Ni2SbP (space group P-3m1) was studied in r2SCAN+rVV10, where its total magnetic moment per atom equals 0.00 μ_B/atom.
Within r²SCAN, HfZr2C (space group Cm) is found to have a total magnetic moment per atom of 0.00 μ_B/atom.
W3SiN6 (space group P3) was studied in r²SCAN, where its total magnetic moment per atom equals 0.00 μ_B/atom.
Sn2VO6 (space group Pnma) was studied in r2SCAN+U+rVV10 (remark: the magnetic order is undecided), where its total magnetic moment per atom equals 0.11 μ_B/atom.
NiIn2GeO6 (space group P1) was studied in r2SCAN+U, where its total magnetic moment per atom equals 0.00 μ_B/atom.
Within r²SCAN, NbCoC (space group P4/nmm) is found to have a total magnetic moment per atom of 0.00 μ_B/atom.
Within r²SCAN, Ag2PaSbO6 (space group R3) is found to have a total magnetic moment per atom of 0.00 μ_B/atom.
Within r²SCAN, Pt8ReO4(PO4)(SO4)6 (space group P2) is found to have a total magnetic moment per atom of 0.00 μ_B/atom.